Simulation summary

Crystal & Space group & System & Theory & Remark & Result \\
\hline
(101) surface of α-cristobalite SiO$_2$ with a single-silanol density of 4.9 nm⁻² & - & surface O atom (bonded to H and Si, and to Hf of the adsorbate; donating an H bond to O; level with the adsorbate-free surface's top heavy atom) beside the adsorbed product of the step Hf-O-H* + TiCl4 → Hf-O-TiCl3* + HCl (earlier: HfCl4 binds at O-H and loses Cl as HCl, then H2O replaces the grafted group's Cl with OH, releasing HCl (three times)), coverage 0.61 per nm² & r²SCAN+rVV10 & the product may have lower forms & bond distance R(O–H) 0.98 Å; bond distance R(O–Si) 1.69 Å; bond length between surface O and adsorbate Hf 2.26 Å; H-bond distance between its own H and the accepting O atom 2.30 Å \\
gas-phase dipolar dissociation e⁻ + NbF$_5$(C$_2$H$_4$) → NbF$_5$⁻ + C$_2$H$_4$⁺ + e⁻ & - & - & r²SCAN-D4//ωB97X-D3(BJ) & not checked against measurements & thermodynamic threshold energy at 0 K 8.99 eV \\
cubic NiAl & #221 & self-supporting film (orientation (110), thickness 0.81 nm), 4 atomic layers, 300 K, current along [001] & RPBE on rescaled r²SCAN geometries & not checked against measurements & ballistic conductance per unit width 10.3 G₀/nm; specific ballistic conductance G$_b$/A 0.964 ×10¹⁵ S/m²; ballistic conductance per area normalized to the bulk value 0.998; σ/σ$_{bulk}$ (same constant τ) 0.786 \\
aqueous conversion of [PbF(OH)(H2O)2] (seesaw, singlet) to [PbF(OH)(H2O)] (trigonal pyramidal, singlet) & - & balanced by liquid water & r²SCAN-D4/SMD//B3LYP-D4 with no outer waters & not checked against measurements & standard-state Gibbs free energy change (25 °C) -3.7 kJ mol⁻¹ \\
amorphous InGaZnO4 with 6.9 OH per nm² & - & O atom (in H3OSi; bonded to H and Si; accepting an H bond from O, donating an H bond to O) of the adsorbed product of the step O-SiH3* + H2O → O-SiH2(OH)* + H2 (earlier: SiH3(NiPr2) binds at O-H and loses NiPr2 as HNiPr2), coverage 0.86 per nm² & PBEsol ΔSCF on r²SCAN+rVV10 geometries & not checked against measurements; one small patch, and a learned potential made the glass; the surface is metastable, as it has a lower form; the product may have lower forms & O 1s XPS peak shift in binding energy, referenced to O with 2 bonded H neighbours in H$_2$O vapour -3.40 eV \\
F interstitial in amorphous In-Ga-Zn-O (In:Ga:Zn = 3:1:2) & - & at a site where it rests at charge -1 as a fluoride ion, with F bonded to In at 2.17 Å, In at 2.26 Å, Fermi level at the conduction band minimum, against ½F2 & DD-PBE0 & a learned potential made the glass; not checked against measurements; one site in one model & formation energy in charge state -1 -4.05 eV \\
a-GaZnO (Ga:Zn = 1:5) & - & O atom (bonded to 4 Zn; 2.64 Å from the defect) at an O vacancy holding one H (charge +1; as H on metal; the missing O was bonded to 4 Zn; nearest metals Zn at 1.7 Å, Zn at 2.1 Å, Zn at 2.8 Å, Zn at 3.2 Å and Zn at 3.6 Å) & DFT (r2SCAN) & not checked against measurements; a learned potential made the glass; includes a lasting rearrangement of the glass; without the cell's charged background, about 0.2 eV higher per unit of positive charge; with the core hole its sign may differ & initial-state O 1s core-level binding energy shift relative to the O average in the defect-free film 0.32 eV; O 1s binding energy shift without final-state effects, relative to the same atom in the absence of the defect 0.13 eV \\
gas-phase dissociative ionization e⁻ + Hf(NMe2)2(OMe) → Hf(NMe2)(OMe)⁺ + NMe2 + 2 e⁻ & - & - & r²SCAN-D4//ωB97X-D3(BJ) & not checked against measurements & thermodynamic threshold energy at 0 K 9.47 eV \\
CHNCH adspecies on the Si termination of CoSi$_2$(111) & - & - & rev-vdW-DF2 & - & net Bader charge of the adsorbate -1.29 e; ΔΦ upon adsorption (1 adsorbate per 1.12 nm²) -0.07 eV; wavenumber of the stiffest harmonic adsorbate mode 3033 cm⁻¹ \\
aqueous cleavage of the Si-O bond of Si(OH)2-O in the ring Si(OH)2O(Si(OH)2O)3 (a cluster model of SiO2) by water (helped by H3PO4) & - & 3 further explicit waters, etchant at 1 mol/L, associative path & ωB97M-V/SMD//B3LYP-D4 & this method missed its lab check; the change with temperature is unreliable & Gibbs energy of activation at 80 °C taken as the largest increase from the reactants or any preceding minimum 77.7 kJ mol⁻¹; lg(k/s⁻¹) per bond from Eyring theory at 80 °C and c(etchant) = 1 mol/L 1.4; Gibbs energy of activation at 160 °C taken as the largest increase from the reactants or any preceding minimum 96.1 kJ mol⁻¹; lg(k/s⁻¹) per bond from Eyring theory at 160 °C and c(etchant) = 1 mol/L 1.4 \\
dissociation of BHN(C(CH$_3$)(NCH$_3$))(CH$_3$)* into BN(C(CH$_3$)(NCH$_3$))(CH$_3$)* and H* on Cu(111) & - & - & rev-vdW-DF2 & this method missed its lab check & energy barrier for the surface reaction from the adsorbed initial state 0.34 eV \\
regular B-N bond near the interface of h-BN on monolayer MoS2 & - & 1.8 Å into the h-BN from interface 1, total charge 0, reaction: among the atoms of B-N + H2, a step that breaks H-H and forms B-H and N-H & r²SCAN+rVV10 & one path at one site in one model; a more direct path may be much lower; an end point may not be fully relaxed; may include a change elsewhere in the stack; not checked against measurements & transition-state energy relative to the isolated neutral site and gas-phase H$_2$ 2.64 eV \\